SnSi2O6 (C2/c), (11-1) surface, ending in O over Si, from the bulk band edges / DFT (r2SCAN) / electron affinity: 4.72 eV
trigonal As2CoO6 (P-31m, No. 162), (0001) facet, terminated by a half-occupied layer of Co over 3 O, from the bulk band edges / r²SCAN+U / electron affinity: 3.54 eV
monoclinic ClH2O2Tm (P21/m, No. 11), (100) facet, terminated by O over H, from the bulk band edges / r²SCAN+rVV10 (remark: 4f levels left out) / electron affinity: 2.14 eV
Ba5Nb2O9(O2) (C2/c), (110) surface, ending in half a plane of Ba4O2 over O, from the bulk band edges / hybrid DFT (HSE06) / electron affinity: 0.31 eV